[r2SCAN+rVV10] Re(0001) on Si2N2O(110) (sinoite structure) (remark: this method failed its lab check): work of separation W_sep = 2.20 J/m², work of adhesion (capped at twice the metal surface energy) = 2.20 J/m², wetting angle θ = 108 degrees